Simulation summary

When the aqueous oxidation of the Si-Ge bond of Si(OH)2-Ge on an edge of a ten-atom cage cut from silicon and capped with H, as on a (100) face, with Si elsewhere (a cluster model of SiGe) by H2O2 (multistep oxidation in 1 M etchant with 3 extra explicit solvent waters) is calculated with LC-ωPBE-D3(BJ)/SMD//B3LYP-D4 (remark: this method missed its lab check; in ωB97M-V/SMD it lies below a neighboring minimum, so is no barrier from that side), the Gibbs energy of the first transition state relative to the separated reactants (Si-O forms and H transfer, 25 °C) is 64.1 kJ/mol. When the aqueous-phase reaction of OH⁻ with Si(SiH3)F2-SiH3 (Si cluster model) that breaks the Si-Si bond (associative path, 1 extra explicit water, 1 M etchant) is calculated with LC-ωPBE-D3(BJ)/SMD//B3LYP-D4 (remark: this method missed its lab check; no saddle was found, so a constrained structure stands in for it; in ωB97M-V/SMD it lies below a neighboring minimum, so is no barrier from that side; with so few waters the separated reactants lie too high, so the etchant seems too reactive), the Gibbs energy of the first transition state relative to the separated reactants (Si-O forms and H transfer, 25 °C) is 29.4 kJ/mol. We ran r2SCAN-D4/SMD//B3LYP-D4 on the aqueous reaction in which H2O2 combined with HF oxidizes the silicon–silicon bond of SiHF2-SiH3 (a molecular model of silicon) (nonconcerted oxidation, 3 additional explicit H₂O, 1 M preformed etchant complex) (remark: this method missed its lab check; in ωB97M-V/SMD it lies below a neighboring minimum, so is no barrier from that side) and found that its Gibbs energy of the first transition state relative to the separated reactants (Si-O forms and H transfer, 25 °C) is 22.7 kJ/mol. When the aqueous cleavage of the Si-Si bond of Si(SiH3)3-SiH3 (a cluster model of silicon) by F⁻ with NH4⁺ (3 further explicit waters, etchant at 1 mol/L, its parts already together, direct path with no adduct) is calculated with LC-ωPBE-D3(BJ)/SMD//B3LYP-D4 (remark: this method missed its lab check; no saddle was found, so a constrained structure stands in for it), the Gibbs energy of the first transition state relative to the separated reactants (Si-F forms and Si-Si breaks, 25 °C) is 156.0 kJ/mol. When the aqueous cleavage of the Ge-Si bond of GeH2-Si on an edge of a ten-atom cage cut from silicon and capped with H, as on a (100) face, with Si elsewhere (a cluster model of SiGe) by OH⁻ (3 further explicit waters, etchant at 1 mol/L, direct path with no adduct) is calculated with ωB97M-V/C-PCM//B3LYP-D4 (remark: this method missed its lab check; no saddle was found, so a constrained structure stands in for it), the Gibbs energy of the first transition state relative to the separated reactants (Ge-O forms, Ge-Si breaks and H transfer, 25 °C) is 90.6 kJ/mol. We ran ωB97M-V/C-PCM//B3LYP-D4 on the aqueous-phase reaction of H2O2 with the yttrium silicate model cluster Y(OH)2(H2O)–OSi(OH)3 that breaks the Y–O bond but preserves the O–O bond (microsolvated by 3 extra waters, 1 mol/L etchant, metal binds the entering ligand first) (remark: this method missed its lab check; includes the metal's uptake of water; the metal may hold too few waters; forms with a further bridge, which can be much lower, were left out) and found that its Gibbs energy of the first transition state relative to the separated reactants (Y-O forms and H transfer, 25 °C) is -72.3 kJ/mol, its Gibbs energy of the intermediate relative to the separated reactants (with the bond whole and a new group other than water on the metal, 25 °C) is -102.9 kJ/mol, its Gibbs energy of the second transition state relative to the separated reactants (Y-O breaks, 25 °C) is -64.0 kJ/mol and its Gibbs energy of the product complex relative to the separated reactants (25 °C) is -66.1 kJ/mol. When the breaking of the Zr-O bond in a cluster model of ZrO2, Zr(OH)3-OZr(OH)3, on reaction with Cl⁻ in the aqueous phase (microsolvated by 3 extra waters, 1 mol/L etchant, metal binds the entering ligand first) is calculated with LC-ωPBE-D3(BJ)/SMD//B3LYP-D4 (remark: this method missed its lab check; includes the metal's uptake of water; the metal may hold too few waters; forms with a further bridge, which can be much lower, were left out), the Gibbs energy of the first transition state relative to the separated reactants (Zr-Cl forms, 25 °C) is -45.1 kJ/mol. When the aqueous oxidation of the Si-As bond of SiH2(OH)-AsH2 (a cluster model of arsenic-doped silicon) by H2O2 with HF (nonconcerted oxidation, 3 additional explicit H₂O, 1 M preformed etchant complex) is calculated with ωB97M-V/SMD//B3LYP-D4 (remark: this method missed its lab check; no saddle was found, so a constrained structure stands in for it; in ωB97M-V/SMD it lies below a neighboring minimum, so is no barrier from that side), the Gibbs energy of the first transition state relative to the separated reactants (Si-O forms and H transfer, 25 °C) is 79.7 kJ/mol.